Calculated properties

DFT (PBE) predicts that the (110) surface of ZrTaSi4 (F222) (4.3 Å film) has a work function φ of 3.93 eV. DFT (PBEsol) gives LuYB<sub>8</sub> (Pmc2<sub>1</sub>) a heat of formation of -0.60 eV/atom. DFT (PBEsol) gives BaSi<sub>2</sub>(11-20) (P6/mmm) (4.1 Å film) a mean nearest-neighbour distance of 2.679 Å, an extent of the slab's atomic coordinates along the surface normal of 2.430 Å and a smallest interatomic separation of 2.282 Å. DFT-LDA predicts that TlInSe<sub>2</sub>(101) (I4/mcm) (5.1 Å film) has an IP of 5.48 eV. r2SCAN meta-GGA predicts that the (010) surface of ThWB4 (Cmmm) (4.8 Å film) has a mean nearest-neighbour distance of 2.053 Å, an extent of the slab's atomic coordinates along the surface normal of 3.839 Å and a smallest interatomic separation of 1.776 Å. DFT (PBEsol) predicts that delafossite CuAlO2 (R-3m) (under +0.8% of biaxial strain in the (0001) plane) has a calculated maximum bandgap in the neighbourhood of the Fermi energy of 1.940 eV and a calculated electronic gap between occupied and empty levels of 1.940 eV. AM05 gives monoclinic Ga<sub>2</sub>S<sub>3</sub>(010) (9.8 Å film) (remark: doubtful: it includes the strain energy of another functional's geometry) a surface formation energy of 0.44 J/m2. DFT (PBEsol) predicts that a neutral P vacancy defect (site 4 of 5) in Ta<sub>2</sub>Nb<sub>4</sub>AsP<sub>5</sub> (Cm) (36-atom cell, from the pure elements) (remark: doubtful: it includes the strain energy of another functional's geometry) has a formation enthalpy of 4.54 eV.